{"compound": "antimony substituting for germanium in a free-standing black-phosphorus-like puckered GeS monolayer", "method": "HSE06 hybrid DFT", "remark": "such values missed their lab check", "(+/0) defect level above the top of the valence band [eV]": 1.40, "(+/0) defect level below the bottom of the conduction band [eV]": 1.06, "CTL (+1/0) w.r.t. vacuum [eV]": -4.20, "(0/-) defect level above the top of the valence band [eV]": 1.69, "(0/-) defect level below the bottom of the conduction band [eV]": 0.77, "CTL (0/-1) w.r.t. vacuum [eV]": -3.90}